breaking in water of the silicon–oxygen bond of Si(OSiH3)F2-OSiH3, a cluster mimicking SiO2, by NH2OH binding through its own oxygen, 3 extra explicit H2O, [etchant] = 1 M, associative pathway by PBE0-D3(BJ)/SMD//B3LYP-D4 (remark: this method missed its lab check) => Gibbs energy barrier at 25 °C (largest rise from the reactants or any minimum reached first, even off the path) 51.9 kJ/mol, log10 of the Eyring rate per bond in s⁻¹ (25 °C, 1 mol/L of etchant) 3.7
2H-MoSe2 (P63/mmc) with V on 2% of the Mo sites (3.2×10²⁰ cm⁻³), bulk layered crystal, periodic array of neutral dopants, at the undoped r2SCAN+rVV10 lattice, no spin-orbit coupling by TASK on r2SCAN+rVV10 geometries (remark: the same calculation in HSE06 missed its lab check) => optical effective mass (undoped host with as many holes in rigid bands) 0.909 m_e, unscreened plasma energy (undoped host with as many holes in rigid bands) 0.700 eV
amorphous HfO2 with 6.7 F per nm², reaction Hf* + 4 F* + Hacac(g) → Hf vacancy + HfF3(acac)(g) + HF(g) at a top Hf atom (originally bonded to 5 F and 1 O), 1.19 nm² cell by HSE06-D3(BJ)//r2SCAN+rVV10 (remark: r2SCAN+rVV10 missed its lab check on which materials etch; one patch of a glass that a learned potential made; the surface is metastable, as it has a lower form) => overall reaction energy per atom removed 3.69 eV
Ge–H bond cleavage in the germanium cluster model Ge(GeH3)F2-H by HF2⁻ in aqueous solution, 3 extra explicit H2O, [etchant] = 1 M, associative pathway by r2SCAN-D4/SMD//B3LYP-D4 (remark: this method missed its lab check; no saddle was found, so a constrained structure stands in for it) => Gibbs energy of the first transition state relative to the separated reactants (Ge-F forms, 25 °C) 28.0 kJ/mol
one V atom on free-standing nanoporous graphene with a H-terminated one-ring pore (6 C atoms removed, 6 rim atoms each bonded to one H) by rev-vdW-DF2 on r2SCAN+rVV10 geometries (remark: the same calculation in r2SCAN+rVV10 missed its lab check) => binding energy (at its deepest site, against the free atom, positive if bound) 1.72 eV, energy relative to the free atom (at the transition state for passing through) -0.69 eV, energy relative to an adatom on the pristine sheet (at its deepest site) -0.46 eV, energy relative to an adatom on the pristine sheet (at the transition state for passing through) 0.57 eV
Sn_Ga near the a-SiO2/a-InGaZnO4 interface, z = 2.6 Å into amorphous InGaZnO4, with z = 0 at interface 1 by TASK (remark: one site in one model; shallow levels aren't counted) => stable charge across the gap of amorphous InGaZnO4 1 e
one adsorbed Ir atom at an A-type step (square microfacet) of Ir(111) with an alternating Ir–Co step edge by transition-state theory on RPBE with PBEsol's prefactor (remark: the same calculation in r2SCAN+rVV10 missed its lab check on barriers; the adatom is metastable, as it's lower once it enters or rearranges the surface; the added element's arrangement is assumed; the prefactor is assumed, and may be tenfold off) => rate per path of descending the step by exchange (25 °C) 5.7e+08 s⁻¹, rate per path of descending the step by exchange (100 °C) 3.1e+09 s⁻¹, rate per path of descending the step by exchange (250 °C) 2.2e+10 s⁻¹, rate per path of descending the step by exchange (400 °C) 6.4e+10 s⁻¹
the reaction NO* → N* + O* on Si-terminated hexagonal MoSi2(10-11) by harmonic transition-state theory on rev-vdW-DF2 (remark: this method missed its lab check on barriers) => log10 of the forward rate constant in s⁻¹ (200 °C) 12.4, log10 of the forward rate constant in s⁻¹ (300 °C) 12.5, log10 of the forward rate constant in s⁻¹ (400 °C) 12.6, log10 of the backward rate constant in s⁻¹ (300 °C, per site at unit coverages) -8.5
hydrolytic cleavage of the Si–H bond in Si(SiH3)2F-H (a cluster representing silicon) in liquid water, microsolvated by 3 additional waters, in pure water, associative channel by ωB97M-V/C-PCM//B3LYP-D4 (remark: this method missed its lab check; the change with temperature is unreliable) => log10 of the Eyring rate per bond in s⁻¹ (80 °C, in pure water) -0.6, log10 of the Eyring rate per bond in s⁻¹ (160 °C, in pure water) 0.5
CH3CH2OH adsorbed on the Rh(111) surface by rev-vdW-DF2 (remark: this method missed its lab check) => adsorption energy (negative if bound) -0.75 eV, formation energy (against CH4(g), H2O(g) and H2(g)) 0.91 eV
TiSi2 (titanium disilicide) (Fddd), manganese incorporated on the silicon sublattice, chemical-potential range limited by precipitation of the pure elements or by vacancies forming spontaneously, without other compounds as competing phases by r2SCAN (remark: not checked against measurements) => solution energy (Ti-rich, Mn from bulk Mn) 0.46 eV, solution energy (Si-rich, Mn from bulk Mn) 1.25 eV
wurtzite GaN with In on 16.7% of the cation sites, (0001) film at -3% biaxial strain, one quasi-random Ga40In8N48 cell, single domain by r2SCAN+rVV10 => clamped-ion piezoelectric constant e33 -0.95 C/m², internal-strain part of the piezoelectric constant e33 1.51 C/m², clamped-ion elastic constant C33 489 GPa
a-InGaZnO (In:Ga:Zn = 4:1:1), Ga atom (bonded to 5 O; to 4 O without the defect; 3.85 Å from the defect) at interstitial H (charge -1; as a hydroxyl; nearest metals In at 2.4 Å, Zn at 2.5 Å, In at 2.5 Å, In at 2.8 Å and In at 2.9 Å) by HSE06 on r2SCAN geometries (remark: such values missed their lab check; a learned potential made the glass; metals trap two of the electrons, and in HSE06 such forms are almost never as stable as charge +1; includes a lasting rearrangement of the glass; the sign means little, as η is near 1) => quadrupole coupling C_Q of ⁷¹Ga 7.6 MHz
borosilicate glass with four B to 15 Si (modelled as Si30B8O72), reaction B-O + H2O → B-OH + H-O of one molecule with one B-O bond, lowest found in a search over such bonds by rev-vdW-DF2 on r2SCAN+rVV10 geometries (remark: barely checked against measurements; the glass is a bond-switching model; probably about 0.2 eV too low, to judge by coupled cluster on molecules) => transition-state energy (relative to the free gas and the empty glass) 0.30 eV
amorphous Si2N2O (1.7 NH2/nm², 3.4 OH/nm², 3.4 NH/nm²), reaction AsH3 → AsH2* + H* (with the H going to the surface's N or O, opening one of the surface's Si-N bonds), surface cell area 1.18 nm² by HSE06-D3(BJ)//r2SCAN+rVV10 (remark: r2SCAN+rVV10 missed its lab check on barriers; its edge-sharing tetrahedra may be unusually reactive; one patch of a glass that a learned potential made; the slab has a lower form) => activation barrier (from the adsorbed state) 1.73 eV, transition-state energy (relative to the separated reactants) 1.35 eV
encounter complex of Pt(CH3)2 and H2O en route to the oxidative-addition product PtH(CH3)2(OH) in the gas phase, in the singlet electronic state by PW6B95-D3(BJ)//ωB97X-D3(BJ) (remark: not checked against measurements) => enthalpy at 298 K relative to the separated reactants -44.7 kJ/mol
B–Ta pair (neutral atoms, isolated), energetically most favorable electronic state identified by scalar-relativistic r2SCAN => energy of the next electron configuration found above the lowest (1.1 Å apart) 0.88 eV, energy of the next electron configuration found above the lowest (1.2 Å apart) 0.59 eV, energy of the next electron configuration found above the lowest (1.3 Å apart) 0.25 eV, energy of the next electron configuration found above the lowest (1.4 Å apart) 0.03 eV, energy of the next electron configuration found above the lowest (1.5 Å apart) 0.19 eV, energy of the next electron configuration found above the lowest (1.6 Å apart) 0.36 eV
amorphous SiO2 with 4.1 OH per nm², reaction O-H* + PCl3 → O-PCl2* + HCl, 1.45 nm² cell, gas at 10 Pa by transition-state theory on HSE06-D3(BJ)//r2SCAN+rVV10 (remark: r2SCAN+rVV10 missed its lab check on sticking probabilities; one patch of a glass that a learned potential made; the slab has a lower form) => log10 of the net rate per site in s⁻¹, ignoring competing reactions (150 °C) -11.0, log10 of the net rate per site in s⁻¹, ignoring competing reactions (250 °C) -8.9, log10 of the net rate per site in s⁻¹, ignoring competing reactions (350 °C) -7.4, log10 of the net rate per site in s⁻¹, ignoring competing reactions (450 °C) -6.2
a-InGaZnO (In:Ga:Zn = 1:1:2), O atom (bonded to 1 Ga and 2 Zn; 3.18 Å from the defect) at an O vacancy (charge 0; the missing O was bonded to 1 In, 1 Ga and 2 Zn; nearest metals Zn at 1.6 Å, In at 1.9 Å, Zn at 2.3 Å, Ga at 2.5 Å and Zn at 3.2 Å) by r2SCAN (remark: not checked against measurements; a learned potential made the glass; it may ionize in a larger cell; includes a lasting rearrangement of the glass; with the core hole its sign may differ) => initial-state O 1s binding-energy shift (relative to its element's mean in the defect-free film) -0.83 eV, initial-state O 1s binding-energy shift (relative to the same atom without the defect) -0.15 eV
wurtzite GaN with In on 33.3% of the cation sites, (0001) film at +2% biaxial strain, one quasi-random Ga32In16N48 cell, uniform polarization reversal through the layered hexagonal structure by PBEsol (remark: the same calculation in r2SCAN+rVV10 missed its lab check; real films switch at far lower fields) => intrinsic coercive field from the path's steepest slope (forward) 32.3 MV/cm, intrinsic coercive field from the path's steepest slope (backward) 32.7 MV/cm
wet-etch step in which H3PO4 in water breaks the Si-N bond of the SiCN cluster model Si(CH3)3-NHSiH3, direct reaction in 1 M etchant without forming an adduct, 3 extra explicit solvent waters by ωB97M-V/SMD//B3LYP-D4 (remark: this method missed its lab check) => Gibbs energy of the reactant complex relative to the separated reactants (25 °C) 11.9 kJ/mol, Gibbs energy of the transition state relative to the separated reactants (Si-O forms and Si-N breaks, 25 °C) 46.1 kJ/mol, Gibbs energy of the product complex relative to the separated reactants (25 °C) -40.4 kJ/mol
the reaction MoH2(EtCp)2* + H* → MoH(EtCp)2* + H2* on Mo(110) by RPBE//rev-vdW-DF2 (remark: this method puts whole depositions too far uphill) => reaction energy (each species adsorbed separately) 0.97 eV
bare (010) surface of NiSi (space group Pnma, b < a and b < c), C atom (in C2H6Al; bonded to 2 H and Al, and to Si of the surface) of reacted AlMe3 (split into C2H6Al (on Ni and Si) and CH3 (on Si)), coverage 0.89 × 10¹⁴ cm⁻² by r2SCAN on r2SCAN+rVV10 geometries (remark: the thin slab distorts; the surface is metastable, as it has a lower form; other products may be lower) => Bader charge of C (ground state) -1.40 e, Bader charge of C (with the core hole, counting its charge) -1.71 e, adsorbate's gain of Bader electrons with the core hole (which overstates the charge transfer) 0.53
gas-phase bond fission of PO2 yielding PO + O by r2SCAN-D4//ωB97X-D3(BJ) (remark: not checked against measurements) => bond dissociation energy at 0 K 5.44 eV